First-principles data

* PbBi2Nb2O9 [Cmc21]: r2SCAN mean on-site force constant Φii of Pb 101 N/m, mean on-site force constant Φii of Bi 185 N/m, mean on-site force constant Φii of Nb 475 N/m, mean on-site force constant Φii of O 177 N/m
* Sr6Te3SeS2 [C2/m]: r2SCAN+rVV10 mean on-site force constant Φii of Sr 72 N/m, mean on-site force constant Φii of Te 78 N/m, mean on-site force constant Φii of Se 71 N/m, mean on-site force constant Φii of S 64 N/m
* Ca2InRuO6 [P21/c]: r2SCAN mean on-site force constant Φii of Ca 122 N/m, mean on-site force constant Φii of In 270 N/m, mean on-site force constant Φii of Ru 548 N/m, mean on-site force constant Φii of O 183 N/m
* CuGeON [Pmc21]: r2SCAN mean on-site force constant Φii of Cu 165 N/m, mean on-site force constant Φii of Ge 502 N/m, mean on-site force constant Φii of O 284 N/m, mean on-site force constant Φii of N 362 N/m
* HgZn3Te4 [Pmn21]: r2SCAN+rVV10 mean on-site force constant Φii of Hg 68 N/m, mean on-site force constant Φii of Zn 85 N/m, mean on-site force constant Φii of Te 120 N/m
* AgCuGa2Te2Se2 [C2]: r2SCAN+rVV10 mean on-site force constant Φii of Ag 59 N/m, mean on-site force constant Φii of Cu 60 N/m, mean on-site force constant Φii of Ga 135 N/m, mean on-site force constant Φii of Te 137 N/m, mean on-site force constant Φii of Se 126 N/m
* ZnSiP [Cm]: r2SCAN+rVV10 mean on-site force constant Φii of Zn 113 N/m, mean on-site force constant Φii of Si 203 N/m, mean on-site force constant Φii of P 188 N/m
* AgAlSiO4 [I-4]: r2SCAN mean on-site force constant Φii of Ag 50 N/m, mean on-site force constant Φii of Al 454 N/m, mean on-site force constant Φii of Si 743 N/m, mean on-site force constant Φii of O 336 N/m